{"formula": "Ti4N5", "sg": "I4/m", "case": "(100) surface, 6.6 Å film", "xc": "r2SCAN", "mean nearest-neighbour (NN) spacing [Å]": 1.912, "z_max − z_min of the slab's atomic positions [Å]": 5.989, "shortest interatomic distance d_min [Å]": 1.842}
{"formula": "Mg3Y2Au4", "case": "(10-10) film, about 8 Å thick (on the ordered crystal's own axes), with Cu for the outermost Au", "xc": "PBEsol", "mean nearest-neighbour (NN) spacing [Å]": 2.739, "thickness t measured between outermost atomic centres [Å]": 6.118, "distance from a substituted site to the nearest host atom in the film [Å]": 2.691}
{"formula": "Ti2MoGe2Si4", "case": "(001) film, about 13 Å thick (on the ordered crystal's own axes), with Ni for the outermost Si", "xc": "PBEsol", "mean nearest-neighbour (NN) spacing [Å]": 2.492, "thickness t measured between outermost atomic centres [Å]": 10.95, "distance from a substituted site to the nearest host atom in the film [Å]": 2.441}
{"formula": "Ta3VW4", "sg": "P4/mmm, #123", "case": "(110)-oriented surface, 9.0 Å thick", "xc": "r2SCAN", "mean nearest-neighbour (NN) spacing [Å]": 2.676, "z_max − z_min of the slab's atomic positions [Å]": 6.769, "shortest interatomic distance d_min [Å]": 2.549}
{"formula": "HfNbN2", "sg": "Pbcm, #57", "case": "(110)-oriented surface, 8.0 Å thick", "xc": "r2SCAN", "mean nearest-neighbour (NN) spacing [Å]": 2.139, "z_max − z_min of the slab's atomic positions [Å]": 7.273, "shortest interatomic distance d_min [Å]": 2.000}
{"formula": "Rb2PdCl3I", "sg": "Amm2, #38", "case": "(110)-oriented surface, 6.2 Å thick", "xc": "HSE06", "mean nearest-neighbour (NN) spacing [Å]": 2.608, "z_max − z_min of the slab's atomic positions [Å]": 5.707, "shortest interatomic distance d_min [Å]": 2.309}
{"formula": "Pd2ZnIn", "sg": "Fm-3m, #225", "case": "(110)-oriented surface, 8.9 Å thick", "xc": "r2SCAN", "mean nearest-neighbour (NN) spacing [Å]": 2.672, "z_max − z_min of the slab's atomic positions [Å]": 7.258, "shortest interatomic distance d_min [Å]": 2.619}
{"formula": "ZrCuGaSe3", "sg": "Cmcm, #63", "case": "(110)-oriented surface, 10.8 Å thick", "xc": "r2SCAN", "mean nearest-neighbour (NN) spacing [Å]": 2.488, "z_max − z_min of the slab's atomic positions [Å]": 10.06, "shortest interatomic distance d_min [Å]": 2.320}
{"formula": "Ga5AlN3Sb3", "sg": "Cm", "case": "(010) surface, 11.1 Å film", "xc": "HSE06", "mean nearest-neighbour (NN) spacing [Å]": 2.090, "z_max − z_min of the slab's atomic positions [Å]": 10.79, "shortest interatomic distance d_min [Å]": 1.855}
{"formula": "ZnGaSnSb3", "sg": "Imm2, #44", "case": "(010)-oriented surface, 8.9 Å thick", "xc": "PBEsol", "mean nearest-neighbour (NN) spacing [Å]": 2.670, "z_max − z_min of the slab's atomic positions [Å]": 7.194, "shortest interatomic distance d_min [Å]": 2.613}
{"formula": "Ba3FeSb2O6", "sg": "P-3m1, #164", "case": "(10-10)-oriented surface, 15.0 Å thick", "xc": "r2SCAN", "remark": "not the ground state", "mean nearest-neighbour (NN) spacing [Å]": 2.179, "z_max − z_min of the slab's atomic positions [Å]": 13.90, "shortest interatomic distance d_min [Å]": 1.830}
{"formula": "mercury(II) bromide", "sg": "P-3m1, #164", "case": "freestanding sheet, number of layers: 4", "xc": "HSE06+D3", "mean nearest-neighbour (NN) spacing [Å]": 2.826, "thickness t measured between outermost atomic centres [Å]": 22.05, "mean interlayer d-spacing [Å]": 6.308}
{"formula": "vacancy-ordered double perovskite rubidium hexachlorohafnate", "sg": "Fm-3m, #225", "case": "(111)-oriented surface, 5.8 Å thick", "xc": "HSE06", "mean nearest-neighbour (NN) spacing [Å]": 2.672, "z_max − z_min of the slab's atomic positions [Å]": 2.819, "shortest interatomic distance d_min [Å]": 2.458}
{"formula": "ZnO2", "sg": "Pa-3", "case": "(001) surface, 9.8 Å film", "xc": "HSE06", "mean nearest-neighbour (NN) spacing [Å]": 1.668, "z_max − z_min of the slab's atomic positions [Å]": 8.191, "shortest interatomic distance d_min [Å]": 1.459}
{"formula": "MnFe8", "sg": "I4/mmm, #139", "case": "(110)-oriented surface, 5.9 Å thick", "xc": "PBEsol", "mean nearest-neighbour (NN) spacing [Å]": 2.393, "z_max − z_min of the slab's atomic positions [Å]": 3.937, "shortest interatomic distance d_min [Å]": 2.362}
{"formula": "In3SnBi", "sg": "C2/m, #12", "case": "(001)-oriented surface, 10.6 Å thick", "xc": "PBEsol", "mean nearest-neighbour (NN) spacing [Å]": 3.146, "z_max − z_min of the slab's atomic positions [Å]": 9.514, "shortest interatomic distance d_min [Å]": 3.134}
{"formula": "Pd3Cu", "case": "(0001)-cut slab, approx. thickness 9 Å, Mn instead of the outermost Cu", "xc": "PBEsol", "mean nearest-neighbour (NN) spacing [Å]": 2.666, "thickness t measured between outermost atomic centres [Å]": 6.699, "distance from a substituted site to the nearest host atom in the film [Å]": 2.667}
{"formula": "Ag4Cu", "sg": "C2/c", "case": "(110) surface, 8.7 Å film", "xc": "r2SCAN", "mean nearest-neighbour (NN) spacing [Å]": 2.709, "z_max − z_min of the slab's atomic positions [Å]": 7.887, "shortest interatomic distance d_min [Å]": 2.633}
{"formula": "LaCrS3", "sg": "Pnma", "case": "(001) surface, 13.0 Å film", "xc": "HSE06", "mean nearest-neighbour (NN) spacing [Å]": 2.513, "z_max − z_min of the slab's atomic positions [Å]": 12.25, "shortest interatomic distance d_min [Å]": 2.403}
{"formula": "CrAl8", "sg": "I4/mmm, #139", "case": "(001)-oriented surface, 5.9 Å thick", "xc": "r2SCAN", "mean nearest-neighbour (NN) spacing [Å]": 2.771, "z_max − z_min of the slab's atomic positions [Å]": 4.048, "shortest interatomic distance d_min [Å]": 2.728}
{"formula": "ordered LiMg0.5Zn0.5N", "sg": "R3m, #160", "case": "(11-20)-oriented surface, 8.7 Å thick", "xc": "HSE06", "mean nearest-neighbour (NN) spacing [Å]": 2.056, "z_max − z_min of the slab's atomic positions [Å]": 7.870, "shortest interatomic distance d_min [Å]": 1.989}
{"formula": "Sr3Zn3Ga", "sg": "P-1, #2", "case": "(110)-oriented surface, 8.4 Å thick", "xc": "PBEsol", "mean nearest-neighbour (NN) spacing [Å]": 2.798, "z_max − z_min of the slab's atomic positions [Å]": 7.946, "shortest interatomic distance d_min [Å]": 2.479}
{"formula": "Ni3Cu2Al", "sg": "P-3m1, #164", "case": "(0001)-oriented surface, 6.2 Å thick", "xc": "r2SCAN", "mean nearest-neighbour (NN) spacing [Å]": 2.475, "z_max − z_min of the slab's atomic positions [Å]": 4.412, "shortest interatomic distance d_min [Å]": 2.468}
{"formula": "Sc2C", "sg": "P-3m1", "case": "(10-10) surface, 8.5 Å film", "xc": "r2SCAN", "mean nearest-neighbour (NN) spacing [Å]": 2.218, "z_max − z_min of the slab's atomic positions [Å]": 7.201, "shortest interatomic distance d_min [Å]": 2.157}